DFT results

At the r²SCAN+U level, orthorhombic iron oxide Fe5O6 in #36 shows a largest atom-resolved magnetic moment of 3.88 Bohr magnetons, a magnetisation μ_0M of 0.21 T and a ferromagnetic stabilization energy relative to the lowest competing magnetic order of -87 meV per magnetic atom.
According to r²SCAN+U, orthorhombic potassium nickel oxide KNiO2 in #59 has a largest atom-resolved magnetic moment of 1.78 Bohr magnetons, a magnetisation μ_0M of 0.00 T and a ferromagnetic stabilization energy relative to the lowest competing magnetic order of -129 meV per magnetic atom.